Calculations on SiMe3(NEt2) adsorbed on TiN(111), with a full layer of O in the places of the next N (coverage 1.08 per nm², intact) with r2SCAN+rVV10 (remark: an idealized termination; a bond of the surface opens) yield a shortest bond from adsorbate N to surface Ti of 2.15 angstrom, a maximum change in Si–N bond length upon adsorption of 0.114 angstrom, a maximum change in C–N bond length upon adsorption of 0.061 angstrom and a maximum change in Si–C bond length upon adsorption of -0.015 angstrom.